decomposition HCOOH* → HCO* + OH* at 1.9 (Cp) nm⁻² precoverage on Ir(111), 1.61 nm² cell
functional: r2SCAN+rVV10//rev-vdW-DF2
remark: the same calculation in rev-vdW-DF2 missed its lab check on clean surfaces' barriers; the layer has a lower arrangement that the search missed
intrinsic activation energy of the surface step, from the adsorbed reactant: 0.22 eV
reverse activation barrier from the separately adsorbed products: 0.34 eV